{"formula": "the gas-phase ion-pair formation e⁻ + NiI(NH2) → Ni(NH2)⁺ + I⁻ + e⁻", "xc": "B2GP-PLYP-D3(BJ)//ωB97X-D3(BJ)", "remark": "not checked against measurements", "thermodynamic threshold energy at 0 K [eV]": 7.20}
{"formula": "gas-phase dissociative electron attachment e⁻ + CH3C≡CH → CH3CC + H⁻", "case": "parent molecule: propyne", "xc": "ωB97M-V//ωB97X-D3(BJ)", "remark": "not checked against measurements", "thermodynamic threshold energy at 0 K [eV]": 5.06}
{"formula": "gas-phase dissociative ionization e⁻ + Hmmp → CH3OCH2C(CH3)OH + CH3⁺ + 2 e⁻", "case": "parent molecule: 1-methoxy-2-methyl-2-propanol", "xc": "ωB97M-V//ωB97X-D3(BJ)", "thermodynamic threshold energy at 0 K [eV]": 13.36}
{"formula": "gas-phase ion-pair formation e⁻ + Ga(NMe2) → Ga⁺ + NMe2⁻ + e⁻", "xc": "PBE0-D3(BJ)//ωB97X-D3(BJ)", "remark": "not checked against measurements", "thermodynamic threshold energy at 0 K [eV]": 8.64}
{"formula": "dissociative electron attachment to gas-phase MoF(NH2) yielding F⁻ and Mo(NH2)", "xc": "B2GP-PLYP-D3(BJ)//ωB97X-D3(BJ)", "remark": "not checked against measurements; a structure keeps a stray imaginary mode", "thermodynamic threshold energy at 0 K [eV]": 2.26}
{"formula": "the gas-phase dissociative ionization e⁻ + W(iPr)Cl5 → WCl5⁺ + iPr + 2 e⁻", "xc": "PBE0-D3(BJ)//ωB97X-D3(BJ)", "remark": "not checked against measurements", "thermodynamic threshold energy at 0 K [eV]": 9.30}
{"formula": "gas-phase electron-impact dissociative ionization CoHCl2 + e⁻ → CoHCl⁺ (rearranged) + Cl + 2e⁻", "xc": "r2SCAN-D4//ωB97X-D3(BJ)", "remark": "not checked against measurements", "thermodynamic threshold energy at 0 K [eV]": 12.08}
{"formula": "gas-phase dissociative electron attachment e⁻ + SiMeBr → SiMe + Br⁻", "xc": "B2GP-PLYP-D3(BJ)//ωB97X-D3(BJ)", "remark": "not checked against measurements", "thermodynamic threshold energy at 0 K [eV]": 0.58}
{"formula": "gas-phase dissociative electron attachment e⁻ + O2 → O⁻ + O", "case": "parent molecule: oxygen", "xc": "PBE0-D3(BJ)//ωB97X-D3(BJ)", "remark": "not checked against measurements", "thermodynamic threshold energy at 0 K [eV]": 3.91}
{"formula": "dissociative ionization of gas-phase AlCl3(AsH3) by electron impact to give AlCl2(AsH3)⁺ + Cl + 2e⁻", "xc": "r2SCAN-D4//ωB97X-D3(BJ)", "remark": "not checked against measurements", "thermodynamic threshold energy at 0 K [eV]": 11.50}
{"formula": "gas-phase dissociative electron attachment e⁻ + FeCpH(CO) → FeCp(CO) + H⁻", "xc": "B2GP-PLYP-D3(BJ)//ωB97X-D3(BJ)", "remark": "not checked against measurements; spin-contaminated", "thermodynamic threshold energy at 0 K [eV]": 2.11}
{"formula": "gas-phase negative ion formation via e⁻ + B2Br4 → BBr2BBr⁻ + Br", "case": "parent molecule: diboron tetrabromide", "xc": "PBE0-D3(BJ)//ωB97X-D3(BJ)", "remark": "not checked against measurements; a ground state's spin is unsure", "thermodynamic threshold energy at 0 K [eV]": 2.22}
{"formula": "gas-phase dissociative electron attachment e⁻ + MgCl(NEt2) → MgCl⁻ + NEt2", "xc": "B2GP-PLYP-D3(BJ)//ωB97X-D3(BJ)", "remark": "not checked against measurements", "thermodynamic threshold energy at 0 K [eV]": 1.53}
{"formula": "the gas-phase dissociative ionization e⁻ + TaOBr2 → TaBr2 + O⁺ + 2 e⁻", "xc": "B2GP-PLYP-D3(BJ)//ωB97X-D3(BJ)", "remark": "not checked against measurements; a ground state's spin is unsure", "thermodynamic threshold energy at 0 K [eV]": 21.94}
{"formula": "the gas-phase dissociative ionization e⁻ + SbI2 → SbI⁺ + I + 2 e⁻", "xc": "r2SCAN-D4//ωB97X-D3(BJ)", "remark": "not checked against measurements", "thermodynamic threshold energy at 0 K [eV]": 10.13}
{"formula": "the gas-phase dissociative ionization e⁻ + P(SH) → P⁺ + SH + 2 e⁻", "xc": "B2GP-PLYP-D3(BJ)//ωB97X-D3(BJ)", "remark": "not checked against measurements; a ground state's spin is unsure", "thermodynamic threshold energy at 0 K [eV]": 13.00}
{"formula": "Cl⁻ + HfH2⁺ ion-pair channel of gas-phase HfH2Cl under electron impact", "xc": "r2SCAN-D4//ωB97X-D3(BJ)", "remark": "not checked against measurements", "thermodynamic threshold energy at 0 K [eV]": 9.05}
{"formula": "the gas-phase dissociative electron attachment e⁻ + YCp2 → YCp⁻ + Cp", "xc": "ωB97M-V//ωB97X-D3(BJ)", "remark": "not checked against measurements", "thermodynamic threshold energy at 0 K [eV]": 3.78}
{"formula": "gas-phase electron-impact dissociative ionization e + Fe(CO)2(NO) → Fe(CO)2⁺ + NO + 2e", "xc": "ωB97M-V//ωB97X-D3(BJ)", "remark": "not checked against measurements; spin-contaminated", "thermodynamic threshold energy at 0 K [eV]": 8.21}
{"formula": "formation of the H2O⁺/Fe(CO)4⁻ ion pair in electron collisions with free Fe(CO)4(OH2) molecules", "xc": "PBE0-D3(BJ)//ωB97X-D3(BJ)", "remark": "not checked against measurements; the double hybrid and the other functionals disagree", "thermodynamic threshold energy at 0 K [eV]": 10.51}
{"formula": "gas-phase negative ion formation via e⁻ + CClI3 → CI3⁻ + Cl", "xc": "B2GP-PLYP-D3(BJ)//ωB97X-D3(BJ)", "remark": "not checked against measurements", "thermodynamic threshold energy at 0 K [eV]": 0.39}
{"formula": "the gas-phase dissociative ionization e⁻ + GaMe(iBu) → GaMe + iBu⁺ (rearranged) + 2 e⁻", "xc": "r2SCAN-D4//ωB97X-D3(BJ)", "remark": "not checked against measurements", "thermodynamic threshold energy at 0 K [eV]": 7.76}
{"formula": "gas-phase dissociative electron attachment e⁻ + tBuSH → CH3C(CH2)(CH3)SH⁻ (as loosely held pieces) + H", "case": "parent molecule: tert-butanethiol", "xc": "r2SCAN-D4//ωB97X-D3(BJ)", "remark": "not checked against measurements", "thermodynamic threshold energy at 0 K [eV]": 1.96}
{"formula": "the gas-phase dissociative electron attachment e⁻ + SeOBr2 → SeBr2⁻ + O", "xc": "B2GP-PLYP-D3(BJ)//ωB97X-D3(BJ)", "remark": "not checked against measurements", "thermodynamic threshold energy at 0 K [eV]": 1.03}
{"formula": "the gas-phase dissociative electron attachment e⁻ + i-C4H10 → iPr⁻ + CH3", "case": "parent molecule: isobutane", "xc": "PBE0-D3(BJ)//ωB97X-D3(BJ)", "remark": "not checked against measurements", "thermodynamic threshold energy at 0 K [eV]": 3.95}
{"formula": "the gas-phase ion-pair formation e⁻ + MgEt2 → MgEt⁺ + C2H5⁻ + e⁻", "xc": "PBE0-D3(BJ)//ωB97X-D3(BJ)", "remark": "not checked against measurements", "thermodynamic threshold energy at 0 K [eV]": 9.05}
{"formula": "gas-phase dissociative electron attachment e⁻ + GaMe2(hfac) → GaMe2⁻ + hfac", "case": "hfac: hexafluoroacetylacetonato", "xc": "PBE0-D3(BJ)//ωB97X-D3(BJ)", "remark": "not checked against measurements", "thermodynamic threshold energy at 0 K [eV]": 3.93}
{"formula": "the gas-phase dissociative electron attachment e⁻ + BCl(OH2) → B(OH2)⁻ (as loosely held pieces) + Cl", "xc": "B2GP-PLYP-D3(BJ)//ωB97X-D3(BJ)", "remark": "not checked against measurements", "thermodynamic threshold energy at 0 K [eV]": -0.69}
{"formula": "the gas-phase dissociative electron attachment e⁻ + SiMeCl3 → SiMeCl2 + Cl⁻", "xc": "r2SCAN-D4//ωB97X-D3(BJ)", "remark": "not checked against measurements", "thermodynamic threshold energy at 0 K [eV]": 1.11}
{"formula": "dissociative ionization of gas-phase CHI by electron impact to give CH⁺ + I + 2e⁻", "xc": "r2SCAN-D4//ωB97X-D3(BJ)", "remark": "a ground state's spin is unsure", "thermodynamic threshold energy at 0 K [eV]": 13.79}
{"formula": "dissociative ionization of gas-phase FeI2(CO) by electron impact to give FeI(CO)⁺ + I + 2e⁻", "xc": "ωB97M-V//ωB97X-D3(BJ)", "remark": "not checked against measurements; includes a large, rough spin-orbit shift", "thermodynamic threshold energy at 0 K [eV]": 10.26}
{"formula": "dissociative ionization of gas-phase CoF(NH2) by electron impact to give Co(NH2)⁺ + F + 2e⁻", "xc": "PBE0-D3(BJ)//ωB97X-D3(BJ)", "remark": "not checked against measurements", "thermodynamic threshold energy at 0 K [eV]": 12.54}